DFT results

BaSrNi2O6 (space group #225) | LAK (remark: doubtful) | electronic DOS in a window of about ±0.4 eV centered on the Fermi energy 0.770 states/eV per atom | spin polarization near the Fermi level -43.95 %
LaAuZn2In (space group #22) | AM05 | electronic DOS in a window of about ±0.4 eV centered on the Fermi energy 0.634 states/eV per atom